1. LiNbO3-type LiTaO3, interstitial Pt atom: DD-RSH-CAM (remark: a lower state may be missing; spin-orbit coupling matters here, and is left out; less sure for a partly filled d or f shell; a charge may not be stable; the carriers may be the host's own; the guest may have taken a host atom's site; this method missed its lab check) charge-state transition level (+4/+5) referenced to the VBM 1.29 eV, charge-state transition level (+4/+5) under the CBM 5.25 eV
2. GaAl3P4 (P-43m), Sb on Al's site, an ordered alloy: DD-RSH-CAM most positive stable charge 2 e
3. reaction RhCp(CO)2* → Rh(cyclo[CCHCHCHCH])(CO)2* + H* on Rh(211) precovered with 11.2 H per nm², cell cross-section 1.78 nm^2: rev-vdW-DF2 (remark: this method missed its lab check on clean surfaces' barriers; the barrier may be too low, as DFT didn't follow the whole path; DFT didn't follow the whole path; the saddle is mainly another motion than the bond's breaking) transition-state energy relative to the gas-phase reactant -2.95 eV
4. first transition state in the aqueous cleavage of the Si-O bond of Si(OH)3-OC(O)CH3 (a cluster model of deposited SiO2) by F⁻, 3 further explicit waters, etchant at 1 mol/L, associative path; at this point: Si-F forms: ωB97M-V/SMD//B3LYP-D4 WBI of the Si–O bond to the leaving group 0.56, net atomic charge of the silicon centre from intrinsic atomic orbitals 1.90 e, IAO charge q(O) of the leaving atom -0.68 e, Wiberg bond index (WBI) for the incipient Si–F bond 0.17
5. GaAs, Cl_i migration, path: the lowest for long-range travel, charge -1: HSE06 E_mig 0.86 eV
6. polar orthorhombic (Pca21) Hf0.5Zr0.5O2, (101) film at -3% biaxial strain, one quasi-random Hf16Zr16O64 cell: r²SCAN+rVV10 average bond distance of O to its bonded neighbors 2.115 Å
7. low-density amorphous structure of InGaZnO4 at 5.53 grams per cubic centimetre, O atom (bonded to 1 In and 2 Ga; 3.21 Å from the defect) at interstitial H (charge +1; as a hydroxyl; nearest metals In at 2.7 Å, In at 2.8 Å, In at 3.0 Å, Ga at 3.2 Å and Ga at 3.3 Å): r2SCAN (remark: not checked against measurements; a learned potential made the glass; includes a lasting rearrangement of the glass; without the cell's charged background, about 0.2 eV higher per unit of positive charge; with the core hole its sign may differ) O 1s BE shift (initial state only) vs. mean O BE of the defect-free film 0.10 eV, defect-induced initial-state shift in the O 1s binding energy of the same atom -0.24 eV
8. C (Fd-3m), interstitial H atom next to substitutional S, charge 0, Cs symmetry, local vibrational mode: the 2nd highest of 3, a bend or wag of H across its bond to S: HSE06 at r²SCAN's lattice harmonic vibrational frequency 2038 cm⁻¹
9. N at the O site near the SiO2-on-GaN polar-face interfaces, SiO2/GaN interface #1 (Ga-polar, (0001)), 1.3 Å on the amorphous SiO2 side, bonded to 1Ga+1Si: HSE06 (remark: one site in one model; this method missed its lab check) Fermi-contact term A_iso for N-14, atom of highest spin density, q = +2 52.2 MHz
10. bixbyite In2O3 (Ia-3), N on O's site next to N on O's site, charge +2, spin 1, about C2 symmetry, nucleus: In with 6 O at 2.12 to 2.23 Å, 4.83 Å from the atom with the most spin, mean of 2 alike: DD-PBE0 on HSE06 geometries (remark: the isotropic part lacks core polarization) isotropic part of the ¹¹⁵In hyperfine interaction 5.82 MHz, axial hyperfine parameter b for indium-115 (with A∥ = a + 2b) 0.53 MHz
11. bare Mo(110), band of the Al-C stretch of CH3 bonded to Al (one mode per cell) at the reacting site after the step AlHMe2 → AlMe2* + H*, 1.1 nm² cell: rev-vdW-DF2 (remark: not checked against measurements; the product may have lower forms) infrared band strength per cell for out-of-plane polarisation 7.6 km/mol
12. β-Si3N4(0001) with 6.0 OH and 6.0 NH per nm², Al atom (bonded to 2 C and Cl, and to O of the surface) of intact adsorbed AlMe2Cl, coverage 0.67 per nm²: HSE06 ΔSCF on r²SCAN+rVV10 geometries (remark: not checked against measurements; the surface is metastable, as it has a lower form; a bond of the surface opens) shift in Al 2p3/2 binding energy from that of Al bonded to 2 C and Cl in gas-phase dimethylaluminum chloride (DMAC) -2.47 eV